First-principles data

r2SCAN+rVV10 predicts that a single Sb adatom on monolayer MoS2 has a distance to the nearest S atom (at its lowest site) of 2.39 Å, a height above the clean surface's outermost atom (at its lowest site) of 2.38 Å, a Bader charge (at its lowest site) of 0.29 e and a magnitude of its Hirshfeld spin moment (at its lowest site) of 0.86 μB.